Computed values

underdense amorphous InGaZnO4 of density 5.53 g/cm³, O atom (bonded to 2 Ga and 1 Zn; 3.93 Å from the defect) at interstitial H (charge +1; as a hydroxyl; nearest metals Ga at 2.3 Å, Ga at 2.3 Å, Zn at 2.5 Å, In at 2.9 Å and In at 3.0 Å) by HSE06 on r2SCAN geometries (remark: such values missed their lab check; a learned potential made the glass; includes a lasting rearrangement of the glass) -> ¹⁷O C_Q 4.84 MHz